Within r2SCAN on r2SCAN+rVV10 geometries, an unsupported 5-cation-layer ZrO2 (-111) slab cleaved from the monoclinic P21/c phase (4 HF adsorbed on each surface per 44 Å² cell) (remark: not checked against measurements; sensitive to the arrangement of H) is found to have a magnitude of the difference between its faces' vacuum levels of 0.00 eV.

an O dangling bond (backed by one Si) near the interface of SiO2 on Si(001) (3.8 Å into the amorphous SiO2 from interface 1, total charge 0, reaction: O-H + H′2 → O-H′ + HH′) was studied in r2SCAN meta-GGA (remark: one path at one site in one model; the same calculation in HSE06 missed its lab check), where its reverse barrier equals 2.80 eV.